r²SCAN predicts that an O atom (bonded to 4 In at 2.10 to 2.21 Å) in a-In-Ga-O (cation ratio In:Ga = 3:1) (defect-free, quenched sample 8) (remark: such values missed their lab check; a learned potential made the glass) has a quadrupole coupling C_Q of ¹⁷O of 2.67 MHz and a field-gradient asymmetry η of 0.81. optB88-vdW//rev-vdW-DF2 predicts that CH2CCH* → CHCCH* + H* on the Mo/Si-terminated (110) surface of tetragonal MoSi2 (remark: the same calculation in rev-vdW-DF2 missed its lab check) has an activation barrier from the adsorbed reactant of 0.84 eV.